| crystal | space group | functional | remark | largest atomic magnetic moment [Bohr magnetons] | net magnetization [T] | FM stabilisation energy against the most favourable competing order [meV per magnetic atom] |
|---|---|---|---|---|---|---|
| Sr2GdRuO6 | P2_1/c, monoclinic | DFT (r2SCAN) | - | 6.82 | 0.00 | -35 |
| CoV2Se4 | C2/m | DFT (r2SCAN) | the magnetic order is undecided | 2.27 | 0.00 | -11 |